DFT results

compound, symmetry, system, theory, energy given off on taking up H2 [eV per molecule], mass that the first step takes up as H2 [%], energy given off on taking up H2O [eV per molecule], mass that the first step takes up as H2O [%]
Li2MgPd2, I4/mmm, species: H2 H2O, r2SCAN, 1.71, 0.13, 4.95, 1.8